DFT results

r²SCAN+U gives the titanium tantalum oxide Ti15TaO32 (space group P-4m2, No. 115) a 3d-projected local density of states at the Fermi level per eV per titanium atom of 0.29, a 5d-projected local density of states at the Fermi level per eV per tantalum atom of 0.12 and a 2p-projected local density of states at the Fermi level per eV per oxygen atom of 0.008.
r2SCAN gives the Ca-Pd-Au compound Ca2Pd5Au5 (space group Pmmm, No. 47) an ωp of 4.23 eV, a root mean square (RMS) electron velocity on the Fermi surface of 6.13 ×10⁵ m/s, a resistivity–mean free path product (ρλ) of 18.4 ×10⁻¹⁶ Ω m², an ωp,min of 3.54 eV, a Drude plasma energy (maximum over directions) of 5.28 eV and a ρλ product along the best axis of 14.1 ×10⁻¹⁶ Ω m².
r2SCAN predicts that BaMn2AsN2 (space group P-1, No. 2) has an occupation n_4p per As atom of 4.0, a band center ε_4p − EF of occupied As states of -3.16 eV, an occupation n_2p per N atom of 4.1 and a band center ε_2p − EF of occupied N states of -4.05 eV.
r2SCAN predicts that the barium silver molybdenum oxide Ba2AgMoO6 (space group C2/m, No. 12) has a band gap pressure coefficient of -6.8 meV/GPa, a calculated derivative of the band gap with respect to ln V of 0.82 eV, a calculated direct band gap deformation potential ∂Eg,dir/∂ln V of 0.89 eV, a volume dependence of the magnetic moment, ∂ln m/∂ln V of -0.09 and a B of 119 GPa.